- SrCaSeS (space group R3m): r2SCAN and r2SCAN+rVV10 (remark: signs depend on the cell's orientation) ionic part of the EO coefficient r33 0.21 pm/V, ionic part of the EO coefficient r22 0.04 pm/V, ionic part of the EO coefficient r13 0.06 pm/V, ionic part of the EO coefficient r51 0.05 pm/V